Simulation summary

[r2SCAN+D3(BJ)] trigonal Ga₅In₃Se₅S₃ (space group P3m1), +1.5% biaxial strain in the (0001) plane: lowest optical-branch frequency at the BZ center (negative for an imaginary mode) = 13.15 cm^-1